Calculations on the point defect Pt(C) in 4H-silicon carbide (4H polytype, quasi-cubic (k) C site, charge +2, no free-carrier scattering, 1e20 defects/cm³, 300 K, relaxation-time approximation) with PBEsol (partly with r2SCAN force constants) + T-matrix and Boltzmann transport (remark: the same calculation in r2SCAN missed its lab check on dopants that give free carriers; the defect's scattering is probably a little low; from a small supercell, whose images affect the defect strongly) yield a frequency below which phonons carry 50% of the heat of 5.5 THz and a phonon mean free path at 50% cumulative thermal conductivity of 110 nm.